We ran perturbation theory (r²SCAN) on Ag2MgSiTe4 in I-4 (temperature: 900, bands: hse06, carriers: holes, doping: 19) and found that its ε<sub>∞</sub> (AMSET input) is 7.9.

When Sm<sub>2</sub>SiO<sub>4</sub>Se in Pbcm, no. 57 is calculated with DFT (r2SCAN), the volume per atom is 14.8 Å³/atom.

We ran DFT (r2SCAN) on MgPt<sub>3</sub>Ga<sub>3</sub> in R3m, no. 160 and found that its electrical resistivity of a square nanowire 8 nm wide at room temperature (r2SCAN) is 30.4 μΩ cm.

We ran DFT (r2SCAN) on the (0001) face of SrIr<sub>2</sub>O<sub>6</sub> in P-31m, no. 162 and found that its surface formation energy is 0.88 J m⁻².

We ran DFT (PBEsol) on BaCd<sub>4</sub>Ge<sub>2</sub> in P4<sub>2</sub>/mnm, no. 136 and found that its logarithmic average phonon frequency ω<sub>log</sub> is 8.0 meV, its defect-free London length λ<sub>L</sub> is 66 nm, its clean-limit coherence length is 211 nm, its Fermi-surface variation of the superconducting energy gap Δ is 30 % and its product λ⟨ω²⟩ of EPC constant and mean square phonon frequency is 79 meV².

When AlSbO<sub>3</sub> in R3m, no. 160 is calculated with hybrid DFT (HSE06), the net magnetization is 0.00 Bohr magnetons per atom.

We ran DFT (r2SCAN) on La<sub>3</sub>PTe<sub>2</sub> in C2/m, no. 12 and found that its minimum ħω_p over polarizations is 2.66 eV, its ratio of the second-largest to the largest principal plasma energy is 0.98, its solar absorptance of a flat surface is 62 %, its light transmittance τ<sub>v</sub> of a layer of thickness 10 nm under daylight illumination is 71 %, its plasmonic quality factor −ε<sub>1</sub>/ε<sub>2</sub> at 633 nm is 0.00 and its spectral reflectance at 633 nm is 15 %.

We ran DFT (r2SCAN) on Fe<sub>8</sub>Si in C2/m, no. 12 and found that its formation energy is -0.12 eV per atom.